Calculated properties

Calculations on HfRuI₄Br₂ [C2/m] with rVV10 (remark: doubtful: the cell and its end members may not have kept one structure) yield a HfRuI₆–HfRuBr₆ mixing energy (P3̄1m endmembers as reference) of -0.371 meV per atom. With TM, we obtain for HfRuI₂Br₄ [C2/m] (remark: doubtful: it includes the strain energy of another functional's geometry) a HfRuI₆–HfRuBr₆ mixing energy (P3̄1m endmembers as reference) of 3.421 meV per atom.